DFT results

According to r2SCAN+rVV10 shifted to the HSE06 gap, IOTm (space group #129) has a refractive index for 589 nm light polarised normal to the c axis of 2.25 and a refractive index for 589 nm light polarised parallel to the c-axis of 2.10.
According to r2SCAN+U, AtMgNaNiO₆ (space group #149) has a formation energy from the elements of -1.27 eV/atom.
According to GW (G0W0 from r2SCAN), scheelite-type BaWO4 (space group I41/a) has a calculated VBM–CBM gap of 7.36 eV.
According to r2SCAN, MoRu₄Sc₃ (space group #166) has an elastic constant C11 of 302 GPa, an elastic constant C12 of 120 GPa, an elastic constant C13 of 132 GPa, an elastic constant C33 of 291 GPa, an elastic constant C44 of 103 GPa and an elastic constant C14 of 22.0 GPa.